Crystal  Case  Method  Remark  Result
face-centered cubic Rh(111) coated with a thin melt-quenched Rh₂O₃ film  layer with 45 atoms nm⁻², mean of 2 structures, cell cross-section 100 Å²  PBEsol + Boltzmann transport  the same calculation in r2SCAN missed its lab check; a learned potential made the layer  diffuse scattering fraction 1 - p (0 for specular scattering) 0.873; slope of film resistivity versus inverse thickness per surface, thick-film limit 4.56 μΩ cm nm
Si-term. C40-VSi₂(101̄0), clean flat surface  cut with its top layer 0.64 Å above the next (Si) layer, termination variant 1, primitive surface cell  PBEsol + Boltzmann transport  the same calculation in r2SCAN missed its lab check on pure metals  diffuse scattering fraction 1 - p (0 for specular scattering) 0.323; thickness-normalized surface resistivity contribution, Δρ·t per surface, thick film, current-direction average 8.73 μΩ cm nm; resistivity increase due to surface scattering times film thickness, per surface, for thick films carrying current along [12̄10] 10.02 μΩ cm nm; resistivity increase due to surface scattering times film thickness, per surface, for thick films carrying current along [0001] 7.45 μΩ cm nm; surface diffuseness 1 − p of the unrelaxed structure (0 = fully specular) 0.286; excess resistivity × film thickness per surface, thick-film limit, assuming completely diffuse surface scattering 27.08 μΩ cm nm
C11b MoSi2(110) with a flat, clean surface  primitive surface cell  PBEsol + Boltzmann transport  the same calculation in r2SCAN missed its lab check on pure metals  diffuse scattering fraction 1 - p (0 for specular scattering) 0.000; thickness-normalized surface resistivity contribution, Δρ·t per surface, thick film, current-direction average 0.00 μΩ cm nm; resistivity increase due to surface scattering times film thickness, per surface, for thick films carrying current along [11̄0] 0.00 μΩ cm nm; resistivity increase due to surface scattering times film thickness, per surface, for thick films carrying current along [001] 0.00 μΩ cm nm; surface diffuseness 1 − p of the unrelaxed structure (0 = fully specular) 0.000; excess resistivity × film thickness per surface, thick-film limit, assuming completely diffuse surface scattering 80.69 μΩ cm nm
fcc Cu(100) with an ordered adlayer of one O atom per two primitive surface cells  c(2×2) pattern, 13 Å² surface cell  LAK + Boltzmann transport  the same calculation in r2SCAN missed its lab check; the layer's order was imposed  diffuse scattering fraction 1 - p (0 for specular scattering) 0.097; slope of film resistivity versus inverse thickness per surface, thick-film limit 1.11 μΩ cm nm
uncoated, contaminant-free fcc Ir(511) with an atomically flat surface  (1×1) slab  r2SCAN + Boltzmann transport  this method missed its lab check  diffuse scattering fraction 1 - p (0 for specular scattering) 0.690; thickness-normalized surface resistivity contribution, Δρ·t per surface, thick film, current-direction average 5.14 μΩ cm nm; resistivity increase due to surface scattering times film thickness, per surface, for thick films carrying current along [011̄] 3.77 μΩ cm nm; resistivity increase due to surface scattering times film thickness, per surface, for thick films carrying current along [25̄5̄] 6.51 μΩ cm nm; surface diffuseness 1 − p of the unrelaxed structure (0 = fully specular) 0.669; excess resistivity × film thickness per surface, thick-film limit, assuming completely diffuse surface scattering 7.44 μΩ cm nm
AuAl₂(110) (CaF2 structure) with 1 N_ads per cell  periodic surface cell of 153 Å²  PBEsol with spin–orbit coupling + Boltzmann transport  the same calculation in r2SCAN missed its lab check on pure metals; the bare face reconstructs in this cell; includes a change of the whole surface's reconstruction  diffuse scattering fraction 1 - p (0 for specular scattering) 0.672; thickness-normalized surface resistivity contribution, Δρ·t per surface, thick film, current-direction average 13.41 μΩ cm nm; resistivity increase due to surface scattering times film thickness, per surface, for thick films carrying current along [11̄0] 15.10 μΩ cm nm; resistivity increase due to surface scattering times film thickness, per surface, for thick films carrying current along [001] 11.72 μΩ cm nm; per-defect diffuse scattering cross section 61.5 Å²; defect-induced increase in the resistivity-thickness product, scaled to a defect density of 1 nm⁻² 12.26 μΩ cm nm
bcc Mo(111) roughened by 0.5 monolayer of its own atoms on random lattice sites  averaged over 2 configurations, surface cell area 155 Å²  PBEsol + Boltzmann transport  the same calculation in r2SCAN missed its lab check  diffuse scattering fraction 1 - p (0 for specular scattering) 0.854; slope of film resistivity versus inverse thickness per surface, thick-film limit 9.61 μΩ cm nm
L12 Al3Zr(111) roughened by a half-monolayer strip of its own atoms between two straight steps  steps spaced roughly 15.0 Å apart, supercell area A = 174 Å²  LAK + Boltzmann transport  the same calculation in r2SCAN missed its lab check on pure metals  diffuse scattering fraction 1 - p (0 for specular scattering) 0.637; thickness-normalized surface resistivity contribution, Δρ·t per surface, thick film, current-direction average 11.20 μΩ cm nm; thick-film resistivity increase times thickness per surface for current along [101̄], parallel to the steps 9.51 μΩ cm nm; (ρ − ρ_bulk)·t per surface of a thick film (current along [12̄1], ⊥ steps) 12.86 μΩ cm nm
Pd/Si-terminated Fe2P-type Pd2Si(0001) under a thin melt-quenched Al2O3 layer  layer of 52 atoms per nm², mean of 2 samples, cut with its top layer 1.75 Å above the next (Pd/Si) layer, termination variant 1, 145 Å² surface cell  r2SCAN + Boltzmann transport  this method missed its lab check on pure metals; a learned potential made the layer  diffuse scattering fraction 1 - p (0 for specular scattering) 0.613; slope of film resistivity versus inverse thickness per surface, thick-film limit 30.59 μΩ cm nm
Si-terminated A15 Mo3Si(110) with a flat, clean surface  (1×1) slab  LAK + Boltzmann transport  the same calculation in r2SCAN missed its lab check on pure metals  diffuse scattering fraction 1 - p (0 for specular scattering) 0.284; thickness-normalized surface resistivity contribution, Δρ·t per surface, thick film, current-direction average 4.79 μΩ cm nm; resistivity increase due to surface scattering times film thickness, per surface, for thick films carrying current along [001] 2.00 μΩ cm nm; resistivity increase due to surface scattering times film thickness, per surface, for thick films carrying current along [11̄0] 7.59 μΩ cm nm; surface diffuseness 1 − p of the unrelaxed structure (0 = fully specular) 0.355; excess resistivity × film thickness per surface, thick-film limit, assuming completely diffuse surface scattering 16.91 μΩ cm nm
Nb-terminated A15 Nb3Al(110) with a flat, clean surface  cleaved so that the top layer lies 0.92 Å above the next layer, (Al), 1×1 cell  PBEsol + Boltzmann transport  the same calculation in r2SCAN missed its lab check on pure metals  diffuse scattering fraction 1 - p (0 for specular scattering) 0.566; thickness-normalized surface resistivity contribution, Δρ·t per surface, thick film, current-direction average 8.28 μΩ cm nm; resistivity increase due to surface scattering times film thickness, per surface, for thick films carrying current along [001] 6.64 μΩ cm nm; resistivity increase due to surface scattering times film thickness, per surface, for thick films carrying current along [11̄0] 9.94 μΩ cm nm; surface diffuseness 1 − p of the unrelaxed structure (0 = fully specular) 0.584; excess resistivity × film thickness per surface, thick-film limit, assuming completely diffuse surface scattering 14.62 μΩ cm nm
thin melt-quenched Ta cap on face-centered cubic Rh(111)  layer with 26 atoms nm⁻², mean of 2 structures, cell cross-section 100 Å²  LAK + Boltzmann transport  the same calculation in r2SCAN missed its lab check; a learned potential made the layer; so thin a layer can crystallize, which makes the result depend on the cell; the samples are probably one ordered structure  diffuse scattering fraction 1 - p (0 for specular scattering) 0.808; slope of film resistivity versus inverse thickness per surface, thick-film limit 4.18 μΩ cm nm
bcc Mo(100) roughened by 0.5 monolayer of its own atoms on random lattice sites and then under a thin melt-quenched MoO3 layer  layer with 43 atoms nm⁻², mean of 2 structures, cell cross-section 159 Å²  PBEsol + Boltzmann transport  the same calculation in r2SCAN missed its lab check; a learned potential made the layer; the bare face reconstructs in this cell; a lower electronic state was found but not used  diffuse scattering fraction 1 - p (0 for specular scattering) 0.712; slope of film resistivity versus inverse thickness per surface, thick-film limit 8.72 μΩ cm nm
Cl adsorbed on Si-terminated NiSi(001) (MnP structure, one adatom per cell)  as-cut spacing of 0.59 Å from the top layer to the (Ni) layer below, A = 103 Å² per surface cell  LAK + Boltzmann transport  the same calculation in r2SCAN missed its lab check on pure metals; the bare face reconstructs in this cell  diffuse scattering fraction 1 - p (0 for specular scattering) 0.445; thickness-normalized surface resistivity contribution, Δρ·t per surface, thick film, current-direction average 7.98 μΩ cm nm; resistivity increase due to surface scattering times film thickness, per surface, for thick films carrying current along [010] 9.22 μΩ cm nm; resistivity increase due to surface scattering times film thickness, per surface, for thick films carrying current along [100] 6.70 μΩ cm nm; per-defect diffuse scattering cross section 2.6 Å²; defect-induced increase in the resistivity-thickness product, scaled to a defect density of 1 nm⁻² 0.47 μΩ cm nm
fcc Rh(111) surface with 1 ML of O adsorbed in a (1×1) structure  (1×1) slab  PBEsol + Boltzmann transport  the same calculation in r2SCAN missed its lab check; the layer's order was imposed; the layer has no moiré or disorder to scatter from  diffuse scattering fraction 1 - p (0 for specular scattering) 0.516; slope of film resistivity versus inverse thickness per surface, thick-film limit 2.70 μΩ cm nm
L12 Al3Li(111) roughened by 0.5 monolayer of its own atoms on random lattice sites  averaged over 2 configurations, surface cell area 111 Å²  LAK + Boltzmann transport  the same calculation in r2SCAN missed its lab check on pure metals  diffuse scattering fraction 1 - p (0 for specular scattering) 0.894; slope of film resistivity versus inverse thickness per surface, thick-film limit 13.19 μΩ cm nm
CsCl-type OsAl(110) with one adsorbed O atom per cell  102 Å² surface cell  LAK + Boltzmann transport  the same calculation in r2SCAN missed its lab check on pure metals; the bare face reconstructs in this cell  diffuse scattering fraction 1 - p (0 for specular scattering) 0.670; thickness-normalized surface resistivity contribution, Δρ·t per surface, thick film, current-direction average 7.42 μΩ cm nm; resistivity increase due to surface scattering times film thickness, per surface, for thick films carrying current along [001] 3.47 μΩ cm nm; resistivity increase due to surface scattering times film thickness, per surface, for thick films carrying current along [11̄0] 11.38 μΩ cm nm; per-defect diffuse scattering cross section 11.6 Å²; defect-induced increase in the resistivity-thickness product, scaled to a defect density of 1 nm⁻² 1.28 μΩ cm nm
I4/mmm Pt2Si(112) roughened by 0.5 monolayer of its own atoms on random lattice sites  averaged over 2 configurations, surface cell area 137 Å²  PBEsol + Boltzmann transport  the same calculation in r2SCAN missed its lab check on pure metals  diffuse scattering fraction 1 - p (0 for specular scattering) 0.884; thickness-normalized surface resistivity contribution, Δρ·t per surface, thick film, current-direction average 26.68 μΩ cm nm; resistivity increase due to surface scattering times film thickness, per surface, for thick films carrying current along [111̄] 23.95 μΩ cm nm; resistivity increase due to surface scattering times film thickness, per surface, for thick films carrying current along [11̄0] 29.34 μΩ cm nm
fcc Al(100) with one adsorbed O atom per cell  128 Å² surface cell  r2SCAN + Boltzmann transport  this method missed its lab check  diffuse scattering fraction 1 - p (0 for specular scattering) 0.288; slope of film resistivity versus inverse thickness per surface, thick-film limit 3.26 μΩ cm nm; per-defect diffuse scattering cross section 27.4 Å²; defect-induced increase in the resistivity-thickness product, scaled to a defect density of 1 nm⁻² 3.10 μΩ cm nm
bcc W(100) with a thin WO₃ capping layer made by melt-quenching  layer with 45 atoms nm⁻², mean of 2 structures, cell cross-section 161 Å²  r2SCAN + Boltzmann transport  this method missed its lab check; a learned potential made the layer; the bare face reconstructs in this cell; a lower electronic state was found but not used  diffuse scattering fraction 1 - p (0 for specular scattering) 0.785; slope of film resistivity versus inverse thickness per surface, thick-film limit 15.27 μΩ cm nm
clean HfAl(001) surface (CrB-type structure)  (1×1) slab  LAK + Boltzmann transport  the same calculation in r2SCAN missed its lab check on pure metals  diffuse scattering fraction 1 - p (0 for specular scattering) 0.050; thickness-normalized surface resistivity contribution, Δρ·t per surface, thick film, current-direction average 1.12 μΩ cm nm; resistivity increase due to surface scattering times film thickness, per surface, for thick films carrying current along [100] 0.44 μΩ cm nm; resistivity increase due to surface scattering times film thickness, per surface, for thick films carrying current along [010] 1.81 μΩ cm nm; surface diffuseness 1 − p of the unrelaxed structure (0 = fully specular) 0.087; excess resistivity × film thickness per surface, thick-film limit, assuming completely diffuse surface scattering 22.67 μΩ cm nm
P21/m AuAl(010) with one adsorbed F atom per cell  160 Å² surface cell, cell with β = 92°  LAK + Boltzmann transport  the same calculation in r2SCAN missed its lab check on pure metals; a wider cell would probably scatter more  diffuse scattering fraction 1 - p (0 for specular scattering) 0.295; thickness-normalized surface resistivity contribution, Δρ·t per surface, thick film, current-direction average 6.02 μΩ cm nm; resistivity increase due to surface scattering times film thickness, per surface, for thick films carrying current along [100] 8.41 μΩ cm nm; added resistivity times thickness per surface of a thick film (current perpendicular to [100]) 3.65 μΩ cm nm; per-defect diffuse scattering cross section 9.8 Å²; defect-induced increase in the resistivity-thickness product, scaled to a defect density of 1 nm⁻² 2.00 μΩ cm nm
Al-terminated θ-CuAl2(001) roughened by 0.5 monolayer of its own atoms on random lattice sites  averaged over 2 configurations, surface cell area 144 Å²  PBEsol + Boltzmann transport  the same calculation in r2SCAN missed its lab check on pure metals  diffuse scattering fraction 1 - p (0 for specular scattering) 0.733; slope of film resistivity versus inverse thickness per surface, thick-film limit 13.91 μΩ cm nm
(110) face of CsCl-type IrAl with an isolated Si adatom in each surface cell  periodic surface cell of 101 Å²  LAK + Boltzmann transport  the same calculation in r2SCAN missed its lab check on pure metals; a wider cell would probably scatter more  diffuse scattering fraction 1 - p (0 for specular scattering) 0.328; thickness-normalized surface resistivity contribution, Δρ·t per surface, thick film, current-direction average 16.03 μΩ cm nm; resistivity increase due to surface scattering times film thickness, per surface, for thick films carrying current along [001] 6.39 μΩ cm nm; resistivity increase due to surface scattering times film thickness, per surface, for thick films carrying current along [11̄0] 25.97 μΩ cm nm; per-defect diffuse scattering cross section 4.4 Å²; defect-induced increase in the resistivity-thickness product, scaled to a defect density of 1 nm⁻² 2.14 μΩ cm nm